Within PW91, Ga$_{4}$Al$_{4}$P$_{3}$N$_{5}$ (space group I-42m, tetragonal) (remark: doubtful: it includes the strain energy of another functional's geometry) is found to have an enthalpy of mixing ΔH$_{mix}$ from the P-4m2 end members GaAlP$_{2}$ and GaAlN$_{2}$ of 207.9 meV per atom.